DFT results

[DFT-HSE06] AgCd2GaSe4 (Cm), (010) facet, thickness t = 6.3 Å: E_vac − E_VBM = 6.00 eV